Simulation summary

Crystal & Case & Method & Closest Al···Mo contact, Al of the molecule to Mo of the surface [Å] & Height of the precursor's Al relative to the undisturbed layer's topmost non-H atom [Å] \\
\hline
clean (110) surface of molybdenum & triisobutylaluminium adsorbed on a full inhibitor layer of (dimethylamino)trimethylsilane (bound by SiMe3(NMe2) → SiC5H14N* + ½ H2; 2.0 per nm²), less one molecule per cell,, 1.54 nm² supercell & r2SCAN+rVV10 & 2.74 & -2.4 \\